{"compound": "YF3(010) surface", "system": "reaction Y* + 3 F* + 2 pyridine(g) → Y vacancy + YF3(py)2(g) (py = pyridine) at a top Y atom (originally bonded to 8 F), 1.66 nm^2 surface supercell", "method": "rev-vdW-DF2//r2SCAN+rVV10", "remark": "not checked against measurements", "overall reaction energy per atom removed [eV]": 3.17}
{"compound": "SiO2 on Si(110)", "system": "Si dangling bond (backed by three Si, a centre of the Pb family) near the interface, 0.8 Å into the Si from interface 2", "method": "HISS", "remark": "one site in one model; one charge is only metastable; the same calculation in HSE06 failed its lab check", "transition level above valence band of Si (0/-1) [eV]": 1.47}
{"compound": "3C-SiC (F-43m) with Te on 3.7% of the Si sites (1.8×10²¹ cm⁻³)", "system": "periodic array of neutral dopants, at the undoped r2SCAN lattice, site symmetry -43m", "method": "DFT (r2SCAN)", "remark": "not checked against measurements; another form is close in energy, and other methods may prefer it", "mean nearest-neighbor distance of Te [Å]": 2.049, "displacement of Te from the lattice site [Å]": 0.00, "mean nearest-neighbor distance of the replaced atom in the undoped host [Å]": 1.887, "mean linear lattice strain if the cell were freed [%]": 0.508, "linear lattice strain per dopant density [Å³]": 2.84, "calculated change in the band gap from the dopants' lattice strain alone [eV]": 0.010}
{"compound": "the gas-phase dissociation GaMe(SMe) → GaMe + SMe", "method": "PBE0-D3(BJ)//ωB97X-D3(BJ)", "remark": "not checked against measurements", "bond dissociation energy at 0 K [eV]": 1.89}
{"compound": "reactant complex of the gas-phase reaction Ru(C2H5)Cp(CO)2 + Si(OH)(NH2)3 → Ru(OSi(NH2)3)(C2H5)(CO)2 + CpH", "system": "singlet; second reactant: a molecular model of a silanol on nitride; surface modeled: silicon nitride", "method": "PBE0-D3(BJ)//ωB97X-D3(BJ)", "remark": "not checked against measurements", "enthalpy at 298 K relative to the separated reactants [kJ/mol]": -26.1}
{"compound": "hydroxylated m-HfO2(-111) with terminal and bridging OH coverages of 2.3 and 2.3 nm⁻²", "system": "surface Hf atom (bonded to 6 O, and to Cl of the adsorbate; 1.9 Å below the adsorbate-free surface's top heavy atom; one of 2 alike) beside intact adsorbed TiCl4, areal coverage of 0.76 per square nanometer", "method": "HSE06 ΔSCF on r2SCAN+rVV10 geometries", "remark": "its lab check passed, but had no case like this; its calibration, in a metal, may not carry over; a bond of the surface opens; less sure for a transition metal in a compound", "core-level Hf 4f7/2 binding energy (from the vacuum level of the adsorbate-free surface, calibrated to one measured line) [eV]": 21.33}
{"compound": "[Sr(OH)2(H2O)6] species in an aqueous medium", "system": "distorted square antiprismatic, singlet", "method": "ωB97M-V/SMD//B3LYP-D4 with no outer waters", "intrinsic atomic orbital charge on Sr [e]": 1.79, "mean intrinsic atomic orbital charge per water ligand [e]": -0.03, "mean intrinsic atomic orbital charge per hydroxide ligand [e]": -0.81, "intrinsic atomic orbital charge on the most positive H [e]": 0.422}
{"compound": "wurtzite ZnO with Mg on 33.3% of the cation sites", "system": "(0001) film at +2% biaxial strain, one quasi-random Zn32Mg16O48 cell, lowest unconstrained path found for polarization reversal in 48 formula units", "method": "DFT (LDA)", "remark": "not checked against measurements", "switching barrier [meV per formula unit]": 52.0}
{"compound": "Cu2O(100) with 5.6 bridging OH per 100 Å² (model for the native oxide on copper)", "system": "reaction RuCpEt(CO)2 → Ru(C5H5)Et(CO)* + CO (RuCpEt(CO)2 = dicarbonyl(cyclopentadienyl)(ethyl)ruthenium), 1.43 nm² surface unit cell, gas-phase pressure of 10 Pa", "method": "transition-state theory on HSE06-D3(BJ)//r2SCAN+rVV10", "remark": "r2SCAN+rVV10 missed its lab check on sticking probabilities; a lower path may exist; with estimated vibrations", "log10 of the rate constant of the reaction from the adsorbed state in s⁻¹ (250 °C)": -5.0}
{"compound": "NH2/NH-terminated amorphous Si3N4 (4.3 NH2/nm², 4.3 NH/nm²)", "system": "reaction N-H* + HfCp(NMe2)3 → N-Hf(C5H5)(NMe2)2* + HNMe2 (HfCp(NMe2)3 = (cyclopentadienyl)tris(dimethylamido)hafnium) at a full inhibitor layer of benzenethiol (bound by PhSH + NH2* → C6H5S* + NH3; 3.4 per nm²), 1.16 nm² surface unit cell, gas-phase pressure of 10 Pa", "method": "transition-state theory on r2SCAN+rVV10", "remark": "not checked against measurements; from a constrained structure, not a true saddle; its edge-sharing tetrahedra may be unusually reactive; one patch of a glass that a learned potential made; the final products' energy is unknown; the slab has a lower form; with estimated vibrations", "log10 of the net rate per site in s⁻¹, ignoring competing reactions (150 °C)": -80.6, "log10 of the net rate per site in s⁻¹, ignoring competing reactions (250 °C)": -66.0, "log10 of the net rate per site in s⁻¹, ignoring competing reactions (350 °C)": -56.1}
{"compound": "copper interstitial in amorphous hydrogenated silicon, 10 at.% hydrogen", "system": "charge state -1, EF at midgap, averaged over the lowest-energy site of each cell", "method": "DFT (r2SCAN)", "remark": "not checked against measurements; a learned potential made the glass; the glass settled further in some cells", "solution energy (against bulk Cu) [eV]": 0.30, "solution energy (against a free Cu atom) [eV]": -3.60}
{"compound": "attack of aqueous OH⁻, accompanied by N(CH3)4⁺, that breaks the Ge–Ge bond of the Ge cluster model GeH2(GeH3)-GeH3", "system": "3 additional explicit water molecules, 1 M preassociated etchant, direct pathway without adduct formation", "method": "PBE0-D3(BJ)/SMD//B3LYP-D4", "remark": "this method missed its lab check; no saddle was found, so a constrained structure stands in for it", "Gibbs energy of the first transition state relative to the separated reactants (Ge-O forms, Ge-Ge breaks and H transfer, 25 °C) [kJ/mol]": 92.6}
{"compound": "SrTiO3 glass", "system": "reaction Ti-O + H2O → Ti-OH + H-O of one molecule with one Ti-O bond, single site picked for low TS energy, d(Ti–O) = 1.8 Å, attacked Ti coordination 5 O, leaving O coordination 1 Ti + 3 Sr, angles to the bond at that O = 94°, 105°, 156°", "method": "PBE0-D3(BJ) on r2SCAN+rVV10 geometries", "remark": "a learned potential made the glass; the molecule splits at another bond first; the attacked bond doesn't fully break", "calculated gap of the cell at Γ (in the product) [eV]": 5.52}
{"compound": "tungsten silicide", "space_group": "I4/mmm", "system": "Si antisite on the W site (Si_W)", "method": "r2SCAN + dilute-defect thermodynamics", "remark": "not checked against measurements", "effective formation energy at low temperature (stoichiometric crystal) [eV]": 4.23}
{"compound": "cleavage of bromine from surface-bound SiBr2I2, with SiBrI2 and Br both staying adsorbed, on Mo3Si(110) terminated by silicon", "method": "harmonic transition-state theory on rev-vdW-DF2", "remark": "this method missed its lab check on barriers; no saddle, and the path may rise further", "log10 of the forward rate constant in s⁻¹ (200 °C)": 10.2, "log10 of the forward rate constant in s⁻¹ (300 °C)": 10.7, "log10 of the forward rate constant in s⁻¹ (400 °C)": 11.0, "log10 of the backward rate constant in s⁻¹ (300 °C, per site at unit coverages)": 6.2, "log10 of the reaction probability per collision from the gas (300 °C)": 0.0}
{"compound": "the gas-phase reaction CH2C(NH2)NH2 → CHCNH2 + NH3", "method": "CCSD(T)//PBE0-D3(BJ)", "remark": "not checked against measurements", "reaction enthalpy at 298 K [kJ/mol]": 156.8}
{"compound": "(101) surface of α-cristobalite SiO2 with a single-silanol density of 4.9 nm⁻²", "system": "etch step (*O)GeF3 + H2O(g) → *OH + GeF3(OH)(g) (H2O breaking the last Ge-O back bond; once the site has reacted with 2 HF; Ge in place of the reacting Si atom; the site also has a dative bond to *OH), supercell cross-section 1.63 nm²", "method": "transition-state theory on RPBE//r2SCAN+rVV10", "remark": "r2SCAN+rVV10 missed its lab check on barriers; the products lie above the transition state", "log10 of the rate of crossing the barrier in s⁻¹ (from the gas at 1 Torr, per free site, 25 °C)": -11.3, "log10 of the rate of crossing the barrier in s⁻¹ (from the gas at 1 Torr, per free site, 250 °C)": -6.0, "log10 of the rate of crossing the barrier in s⁻¹ (from the gas at 1 Torr, per free site, 600 °C)": -3.0}
{"compound": "bare Ru(0001) slab", "system": "reaction HfCp(NMe2)3 → C11H22HfN3* + H* (by C-H scission; HfCp(NMe2)3 = (cyclopentadienyl)tris(dimethylamido)hafnium) at a full inhibitor layer of HCOOH (bound by HCOOH → CHO2* + ½ H2; 7.6 per nm²), less one molecule per cell,, 1.57 nm² surface unit cell, gas-phase pressure of 10 Pa", "method": "transition-state theory on rev-vdW-DF2//r2SCAN+rVV10", "remark": "not checked against measurements; a product has no bond to the surface, and might desorb; an unconfirmed saddle; assumes that the H is carried off; the inhibitors move aside, over an unknown barrier; with estimated vibrations", "log10 of the net rate per site in s⁻¹, ignoring competing reactions (150 °C)": -7.1, "log10 of the net rate per site in s⁻¹, ignoring competing reactions (250 °C)": -7.1, "log10 of the net rate per site in s⁻¹, ignoring competing reactions (350 °C)": -7.0}
{"compound": "polar orthorhombic (Pca21) HfO2 with In on 6.25% of the cation sites and compensating vacancies on 1.56% of the O sites", "system": "(111) film at +2% biaxial strain, one quasi-random Hf30In2O63 cell, single domain, axis 1 the long one and 3 along the polarization as counted from fluorite", "method": "r2SCAN+rVV10", "remark": "not checked against measurements", "piezoelectric constant d33,f of a clamped film (along its normal) [pm/V]": -0.60}
{"compound": "N(CH3)2 on Al/Ni-terminated NiAl(110)", "method": "r2SCAN+rVV10//rev-vdW-DF2", "remark": "the same calculation in rev-vdW-DF2 missed its lab check", "formation energy (against CH4(g), NH3(g) and H2(g)) [eV]": 1.70}
{"compound": "aqueous [Cu(H2PO4)(H2O)3]", "system": "roughly tetrahedral, singlet, ligand bound by 1 phosphoryl O, protonated at phosphoryl O ×2; ligand, in any protonation state: phosphate", "method": "ωB97M-V/SMD//B3LYP-D4 with no outer waters", "intrinsic atomic orbital charge on Cu [e]": 0.73, "intrinsic atomic orbital charge on the H2PO4 ligand [e]": -0.79, "mean intrinsic atomic orbital charge per water ligand [e]": 0.02, "intrinsic atomic orbital charge on the most positive H [e]": 0.436}
{"compound": "pair of neutral Ga and In atoms in vacuum", "system": "lowest-lying state found, central collision (b = 0), energy in the centre-of-mass frame", "method": "scalar-relativistic LDA", "remark": "not checked against measurements", "distance of closest approach (at 1 eV) [Å]": 1.919, "distance of closest approach (at 3 eV) [Å]": 1.807, "distance of closest approach (at 10 eV) [Å]": 1.603, "distance of closest approach (at 30 eV) [Å]": 1.371, "distance of closest approach (at 100 eV) [Å]": 1.110, "distance of closest approach (at 300 eV) [Å]": 0.879}
{"compound": "SiCl2 adsorbed on the Cu (111) facet", "method": "r2SCAN+rVV10//rev-vdW-DF2", "remark": "the same calculation in rev-vdW-DF2 missed its lab check", "adsorption energy (negative if bound) [eV]": -2.37, "formation energy (against HCl(g), SiH4(g) and H2(g)) [eV]": -2.28}
{"compound": "gaseous WH2Cl⁺", "system": "triplet, cation of: chlorodihydridotungsten", "method": "PBE0-D3(BJ)//ωB97X-D3(BJ)", "electronic energy of the quintet relative to the triplet [eV]": 0.22}